Simulation summary

compound	case	functional	remark	reaction energy of the ligand's uptake [eV]
GaF3(01-12) at its fivefold site	reaction Ga* + PEt3(g) → Ga(PEt3)* at a top Ga atom (originally bonded to 5 F), 2.01 nm² cell	HSE06-D3(BJ)//r2SCAN+rVV10	not checked against measurements; a state may be metastable	-2.44
fluorinated monoclinic HfO2(-111), with 18.3 F per nm²	reaction Hf(acac)2* + F* + Sn(acac)2(g) → Hf(acac)3* + SnF(acac)(g) at a top Hf atom (originally bonded to 6 F; already out on the surface, 6.3 Å from its lattice site), in a rebuilt form of the surface, 1.31 nm² cell	HSE06-D3(BJ)//r2SCAN+rVV10	not checked against measurements; crowded by its periodic images; the surface has many rebuilt forms, and lower ones may exist; the surface is metastable, as it has a lower form	-0.38
(-111)-oriented β-ZrF₄ surface	reaction Zr(C2H5)3* + F* + Zn(C2H5)2(g) → Zr(C2H5)4* + ZnF(C2H5)(g) at a top Zr atom (originally bonded to 6 F), 1.80 nm² slab cell	HSE06-D3(BJ)//r2SCAN+rVV10	not checked against measurements	1.45
3/4-ML Cl-covered GaN(0001) (ML = one Cl per top Ga)	reaction Ga* + Cl* + CH3OH(g) → Ga(OCH3)* + HCl(g) at a top Ga atom (originally bonded to 3 N and 2 Cl), 1.05 nm² slab cell	rev-vdW-DF2//r2SCAN+rVV10	not checked against measurements; the polar slab has an unscreened field	0.03
bare rutile TiO2(110)	reaction Ti(acnac)* + Hacnac(g) → Ti(acnac)2* + H* (on O) (acnac = 4-iminopent-2-en-2-olate) at a top Ti atom (originally bonded to 5 O), 1.15 nm² cell	r2SCAN+rVV10	not checked against measurements; a state may be metastable; crowded by its periodic images; sensitive to the slab's thickness	-0.47
(10-14) surface of CoCl₂ with one extra CoCl₂ unit	reaction Co* + Cl* + CH3OH(g) → Co(OCH3)* + HCl(g) at the added Co atom (originally bonded to 4 Cl), 1.49 nm² slab cell	RPBE//r2SCAN+rVV10	not checked against measurements; its electronic state is in doubt	0.59
AlF₃ in the amorphous phase	reaction Al(NH3)* + NH3(g) → Al(NH3)2* at a top Al atom (originally bonded to 5 F), 1.39 nm² slab cell	r2SCAN+rVV10	not checked against measurements; a state may be metastable; one site of one small amorphous model	-1.14
fluorinated α-Al2O3(0001), with 10.2 F per nm²	reaction Al* + F* + HBr(g) → AlBr* + HF(g) at a top Al atom (originally bonded to 3 F and 3 O), in a rebuilt form of the surface, 1.37 nm² cell	rev-vdW-DF2//r2SCAN+rVV10	not checked against measurements; the surface has many rebuilt forms, and lower ones may exist	-0.02
BaF₂(111) slab	reaction BaCl* + F* + HCl(g) → BaCl2* + HF(g) at a top Ba atom (originally bonded to 7 F), 1.48 nm² slab cell	HSE06-D3(BJ)//r2SCAN+rVV10	not checked against measurements	-0.35
HfOF₂ in the amorphous phase	reaction Hf* + F* + SiH4(g) → HfH* + SiH3F(g) at a top Hf atom (originally bonded to 6 F), 1.39 nm² slab cell	ωB97M-V//r2SCAN+rVV10	not checked against measurements; one site of one small amorphous model	1.06
(-111)-oriented β-ZrF₄ surface	reaction ZrI2* + F* + HI(g) → ZrI3* + HF(g) at a top Zr atom (originally bonded to 6 F), 1.80 nm² slab cell	r2SCAN+rVV10	not checked against measurements	0.61
m-HfO₂(-111) chlorinated to 9.2 Cl per nm²	reaction Hf(CH3COO)2* + Cl* + CH3COOH(g) → Hf(CH3COO)3* + HCl(g) at a top Hf atom (originally bonded to 4 O and 3 Cl), 1.31 nm² slab cell	ωB97M-V//r2SCAN+rVV10	not checked against measurements; includes the strain of a crowded layer; may include a rearrangement of the surface	-0.83
InF3(01-12)	reaction In* + F* + CF3COOH(g) → In(CF3COO)* + HF(g) at a top In atom (originally bonded to 6 F), 1.17 nm² cell	RPBE//r2SCAN+rVV10	not checked against measurements	-0.28
LaCl₃(10-10) slab	reaction La(N2H4)* + N2H4(g) → La(N2H4)2* at a top La atom (originally bonded to 8 Cl), 1.96 nm² slab cell	r2SCAN+rVV10	not checked against measurements; a state may be metastable	-0.83
hexacoordinate site on the (100) face of ScF₃	reaction Sc* + F* + HNMe2(g) → Sc(NMe2)* + HF(g) at a top Sc atom (originally bonded to 6 F), 1.62 nm² slab cell	RPBE//r2SCAN+rVV10	not checked against measurements	1.74
ZnF2(101)	reaction Zn(acac)* + F* + Sn(acac)2(g) → Zn(acac)2* + SnF(acac)(g) at a top Zn atom (originally bonded to 5 F), 1.32 nm² cell	HSE06-D3(BJ)//r2SCAN+rVV10	not checked against measurements; a state may be metastable	-0.37